Computed values

According to DFT-r2SCAN, Cu2V6O15 [P-1] has a net magnetization of 0.03 μB/atom.
According to r2SCAN+rVV10, a neutral vacant Si site (Va_Si) in orthorhombic SiAs2 (4h position, fractional coordinates 0.19, 0.76, 0.5, under silicon-rich conditions) (remark: ends as As on Si's site beside a vacancy of As) has an E_form of 2.03 eV.
At the DFT-r2SCAN level, an isolated P solute atom in orthorhombic HfCoSi (hafnium cobalt silicide) [Pnma] (remark: it replaces Si; with a chemical potential of -1.59 eV for the replaced atom) shows a solution enthalpy referenced to the pure solute element of -2.43 eV.
According to DFT-r2SCAN, the (100) surface of half-Heusler ScNiSb [F-43m] (ending in Ni over ScSb) has a work function φ of 3.45 eV.
At the DFT-HSE06 level, Mg on C's site next to S on C's site in C [Fd-3m] shows an E_bind (energy released on pairing) for (Mg_C-S_C)[+2] formed from Mg_C[0] + S_C[+2] of 2.46 eV, an E_bind (energy released on pairing) for (Mg_C-S_C)[+1] formed from Mg_C[-1] + S_C[+2] of 4.24 eV, an E_bind (energy released on pairing) for (Mg_C-S_C)[0] formed from Mg_C[-1] + S_C[+1] of 5.66 eV and an E_bind (energy released on pairing) for (Mg_C-S_C)[-2] formed from Mg_C[-2] + S_C[0] of 1.86 eV.
According to r2SCAN+rVV10 with HSE06 band edges, Zn-site Cu (Cu_Zn) in tetragonal ZnBr2 (zinc bromide) [I41/acd] (growth conditions most conducive to defect formation) has a formation energy ΔE_f with the Fermi level at the center of the bandgap of 1.17 eV.
According to r2SCAN+rVV10 with HSE06 band edges, interstitial S in ZrS2 [P63mc] (in the growth that favours it most) has a formation energy at the VBM for charge state +2 of 0.09 eV, a formation energy at the VBM for charge state +1 of 1.15 eV, a formation energy at the VBM for charge state 0 of 1.34 eV, a formation energy at the VBM for charge state -1 of 3.52 eV and a formation energy at the VBM for charge state -2 of 4.72 eV.
According to DD-RSH-CAM, a native O interstitial (O_i) in rhombohedral Ca3(BO3)2 [R-3c] has a charge-state transition level (0/+1) referenced to the VBM of 1.90 eV, a charge-state transition level (0/+1) under the CBM of 6.89 eV, a charge-state transition level (-1/0) referenced to the VBM of 4.34 eV, a charge-state transition level (-1/0) under the CBM of 4.45 eV, a charge-state transition level (-2/-1) referenced to the VBM of 4.57 eV and a charge-state transition level (-2/-1) under the CBM of 4.22 eV.
At the DFT-r2SCAN level, the (001) surface of monoclinic CaPb2UO6 (calcium lead uranium oxide) [P21/c] (terminated by PbO over O) shows a calculated E_g,surf of 1.91 eV.
At the r2SCAN with HSE06 band edges level, the H interstitial (H_i) in monoclinic CuNb13O33 (copper niobium oxide) [C2/m] (growth conditions most conducive to defect formation) (remark: By its imaginary polar vibration the perfect crystal would distort at 0 K, and these numbers are for the undistorted form) shows a formation energy ΔE_f with the Fermi level at the center of the bandgap of -0.07 eV.
According to DFT-r2SCAN, a complex of As-site O and Ga-site Sn (O_As–Sn_Ga) in GaAs (gallium arsenide) has a charge-state transition level (0/+2) referenced to the VBM of 0.01 eV.
According to DFT-r2SCAN, the (021) surface of orthorhombic Y6RuRh5 intermetallic [Cmmm] (terminated by Rh over Y, Rh, Y and Ru and, on the other side, terminated by Y over Rh, Y, Rh, Y, Rh, Y and Ru) has a surface energy averaged over both terminations of 1.60 J/m^2 and an average isotropic surface stress (positive = tensile) of 1.6 N/m.